Simulation summary

Task: estimate the rev-vdW-DF2 result for the band of the Si-O stretch of OH bonded to Hf and Si (one mode per cell) at the reacting site after the step O-HfI3* + H2O → O-HfI2(OH)* + HI (earlier: HfI4 binds at O-H and loses I as HI) on (101) surface of α-cristobalite SiO$_{2}$ with 4.9 Q³ silanols/nm² (1.6 nm² cell) (remark: such values missed their lab check in r2SCAN+rVV10; the product may have lower forms; less sure, as it couples to atoms that were held).
Answer: harmonic vibrational wavenumber ν̃ 791 cm-1

Q: What does r2SCAN on r2SCAN+rVV10 geometries give for a surface Hf atom (bonded to 6 O, and to N of the adsorbate; 0.6 Å below the adsorbate-free surface's top heavy atom) beside intact adsorbed HfCp(NMe2)3 on clean monoclinic HfO$_{2}$(001) surface (coverage 0.95 per nm²) (remark: the surface is metastable, as it has a lower form; partly dissociated, with a bond stretched by over 18%; a bond of the surface opens)?
A: The ground-state Bader charge of Hf is 2.62 e and the atoms-in-molecules (AIM) charge on Hf with the core vacancy present and its charge counted is 2.72 e.

Q: What does r2SCAN+rVV10//rev-vdW-DF2 give for the reaction SiH3N(CH3)2* → N(CH3)2* + SiH3* on Si-terminated MnP-type RhSi(011) (axes b < a < c) precovered with 3.8 CH2CHCH2 per nm² (1.58 nm² cell) (remark: the same calculation in rev-vdW-DF2 missed its lab check on clean surfaces' barriers; the layer has a lower arrangement that the search missed; the layer rearranges into a higher form than its reference, and a lower one may exist; only an estimate, as no saddle converged)?
A: The change in apparent activation energy relative to the clean surface, both measured from the gas phase is 0.49 eV.

Task: estimate the ωB97M-V/SMD//B3LYP-D4 result for the aqueous reaction Si(OH)F$_{2}$-NHSiH$_{3}$ + H$_{2}$PO$_{4}$⁻ (Si–N scission, SiN_x cluster model) (3 further explicit waters, etchant at 1 mol/L, associative path) (remark: this method missed its lab check; ωB97M-V's Si-N barriers are far below those from measured etch rates).
Answer: ΔE‡_elec(gas) contribution to ΔG‡ (25 °C) 11.5 kJ/mol, continuum solvation correction ΔΔG_solv to the free-energy barrier at 25 °C 13.5 kJ/mol, ZPE contribution to ΔG‡ at 25 °C -6.1 kJ/mol, thermal enthalpy contribution to the Gibbs free energy of activation at 25 °C -2.9 kJ/mol and −TΔS contribution to ΔG‡ at 25 °C 5.9 kJ/mol

Q: What does r2SCAN on HSE06 geometries give for F on C's site next to Sc on Si's site in 4H-SiC [P63mc] (4H polytype, charge +1, spin 1/2, on the hexagonal site of C and the quasi-cubic site of Si, about Cs symmetry, nucleus: C with 4 Si at 1.86 to 1.90 Å, 1.86 Å from the atom with the most spin, mean of 2 alike) (remark: in a test radical the isotropic part was over 25% off the all-electron value)?
A: The ¹³C isotropic hyperfine parameter a$_{iso}$ is 10.3 MHz and the dipolar part of the ¹³C hyperfine interaction, (A∥ − A$_{iso}$)/2 is 3.89 MHz.

Q: What does PBEsol on HSE06 geometries give for Al on Zr's site next to C on O's site in monoclinic ZrO2 [P21/c] (charge +2, spin 1/2, on the O site with 3 Zr at a mean 2.09 Å, about C1 symmetry, nucleus: Al with 4 O at 1.81 to 1.94 Å and 1 C at 1.94 Å, part of the defect, 1.94 Å from the atom with the most spin) (remark: the isotropic part lacks core polarization)?
A: The a$_{iso}$(²⁷Al) is 103 MHz and the ²⁷Al dipolar hyperfine coupling b (A$_{∥}$ = a$_{iso}$ + 2b) is 7.35 MHz.

Task: estimate the HISS result for a Si vacancy near the Si$_{4}$O$_{5}$N$_{2}$/Si(001) interface (5.1 Å into the Si from interface 1, at a site bonded to 4 Si, Fermi level at the VBM of Si, against Si) (remark: one site in one model; a nearby site is lower; a lower state of another sort isn't counted; not checked against measurements).
Answer: formation energy for a defect charge of 0 2.99 eV

Task: estimate the rev-vdW-DF2 result for the reaction IrCl(CO)3* + H* → Ir(CO)3* + HCl* on Si-terminated IrSi(011) (axes b < a < c) precovered with 10.2 H per nm² (1.57 nm² cell) (remark: this method missed its lab check on clean surfaces' barriers; the layer rearranges into a higher form than its reference, and a lower one may exist; only an estimate, as no saddle converged).
Answer: reaction barrier referenced to the separately adsorbed reactants 1.45 eV and change in apparent activation energy relative to the clean surface, both measured from the gas phase 1.10 eV

Q: What does rev-vdW-DF2 give for Ni(dmap) adsorbed on Ni/Si-terminated NiSi(111) precovered with 10.4 O per nm² (1.54 nm² cell, dmap: 1-dimethylamino-2-propoxide) (remark: the surface itself rearranges; the layer rearranges into a lower form than its reference; the layer has a lower arrangement that the search missed; may include a further rebuilding of the surface)?
A: The net Bader charge of the adsorbate is -0.50 e, the adsorbate-induced work function change is -1.61 eV and the highest adsorbate normal-mode frequency (harmonic approximation) is 3072 cm-1.

Q: What does DFT (r2SCAN) give for a Zn atom (bonded to 4 O; 3.65 Å from the defect) at interstitial H (charge -1; as a hydroxyl; nearest metals Zn at 2.5 Å, Zn at 2.5 Å, In at 2.7 Å, In at 2.9 Å and Zn at 3.0 Å) in amorphous oxide of In and Zn in the atomic ratio 1:2 (remark: such values missed their lab check; a learned potential made the glass; it may ionize in a larger cell; metals trap two of the electrons, and in HSE06 such forms are almost never as stable as charge +1; includes a lasting rearrangement of the glass)?
A: The ⁶⁷Zn quadrupolar coupling constant C_Q is 10.8 MHz and the quadrupolar asymmetry parameter η$_{Q}$ is 0.87.

Task: estimate the r2SCAN+rVV10//rev-vdW-DF2 result for rhodium hexafluoroacetylacetonate Rh(hfac)(CO)$_{2}$ adsorbate on the Rh(100) surface (hfac: hexafluoroacetylacetonate) (remark: the same calculation in rev-vdW-DF2 missed its lab check on binding energies).
Answer: Gibbs free energy change on adsorption (harmonic) at 200 °C and 10 Pa -3.72 eV, Gibbs free energy change on adsorption (harmonic) at 300 °C and 10 Pa -3.40 eV and Gibbs free energy change on adsorption (harmonic) at 400 °C and 10 Pa -3.08 eV

Q: What does PBEsol + non-self-consistent spin-orbit coupling on rescaled r2SCAN geometries give for a self-supporting film (orientation (110), thickness 0.42 nm) of platinum dialuminide (PtAl$_{2}$) [Fm$\bar{3}$m] (2 atomic layers, 300 K, current along [1-10]) (remark: not checked against measurements)?
A: The conductance per unit width in the ballistic limit (Fermi energy shifted by -0.2 eV) is 3.79 G₀/nm, the conductance per unit width in the ballistic limit (Fermi energy shifted by -0.1 eV) is 3.07 G₀/nm, the conductance per unit width in the ballistic limit (Fermi energy shifted by +0.1 eV) is 4.49 G₀/nm and the conductance per unit width in the ballistic limit (Fermi energy shifted by +0.2 eV) is 4.14 G₀/nm.

Q: What does LAK on r2SCAN geometries give for CdTe (F-43m) with As on 3.12% of the Te sites (4.5×10²⁰ cm⁻³) (periodic array of neutral dopants, at the undoped r2SCAN+rVV10 lattice, no spin-orbit coupling) (remark: not checked against measurements)?
A: The energy difference between the valence band edge and the Fermi level (E$_{v}$ − E$_{F}$) is 0.113 eV and the Fermi level position below the conduction band minimum is 1.464 eV.

Task: estimate the HSE06 on r2SCAN geometries result for an O atom (bonded to 2 In, 1 Ga and 1 Zn; 3.27 Å from the defect) at an O vacancy holding two H (charge +2; as one H on metal and a hydroxyl; the missing O was bonded to 2 In and 2 Ga; nearest metals Ga at 1.7 Å, In at 2.3 Å, In at 2.4 Å, Ga at 2.6 Å and In at 3.5 Å) in non-crystalline In–Ga–Zn oxide with [In]:[Ga]:[Zn] = 3:2:1 (remark: such values missed their lab check; a learned potential made the glass; the sign means little, as η is near 1).
Answer: C_Q(¹⁷O) 2.21 MHz

Task: estimate the CCSD(T)//ωB97X-D3(BJ) result for the gas-phase dissociative electron attachment e⁻ + WCl4(NH2) → WCl4⁻ + NH2 (remark: not checked against measurements).
Answer: thermochemical onset at 0 K 0.89 eV

Q: What does DFT (r2SCAN) give for oxygen vacancy (V_O) in the vicinity of the Al$_{2}$O$_{3}$/Si(001) interface (5.3 Å into the amorphous Al2O3 from interface 2, the lower (001) face of Si against Al2O3, at a site bonded to 3 Al, Fermi level at the VBM of Si, against O2 molecules) (remark: one site in one model; not checked against measurements)?
A: The formation energy for a defect charge of +1 is 6.63 eV and the formation energy for a defect charge of 0 is 6.72 eV.